Within r2SCAN meta-GGA, Ba2HoRuO6 (Fm-3m, No. 225) is found to have an energy cost of O2 loss of 5.43 eV per molecule and a mass loss as O2 in the first decomposition step of 6.3 %. Ba2BiNbO6 (R-3, No. 148) was studied in r2SCAN meta-GGA (remark: the crystal is unstable), where its energy cost of O2 loss equals 3.73 eV per molecule. Within r2SCAN meta-GGA, Ba2BiInO6 (Fm-3m, No. 225) is found to have an energy cost of O2 loss of 2.81 eV per molecule and a mass loss as O2 in the first decomposition step of 1.8 %. Within r2SCAN meta-GGA, Ba2LaPuO6 (P21/c, No. 14) is found to have an energy cost of O2 loss of 6.17 eV per molecule and a mass loss as O2 in the first decomposition step of 1.1 %. CsRbCrO4 (P3m1, No. 156) was studied in r2SCAN meta-GGA (remark: the crystal is unstable), where its energy cost of O2 loss equals 4.71 eV per molecule. Within r2SCAN meta-GGA, Cu2As2O7 (C2/c, No. 15) (remark: the crystal is unstable) is found to have an energy cost of O2 loss of 2.26 eV per molecule. Within r2SCAN meta-GGA, double perovskite Ba2LuBiO6 is found to have an energy cost of O2 loss of 3.96 eV per molecule and a mass loss as O2 in the first decomposition step of 2.1 %.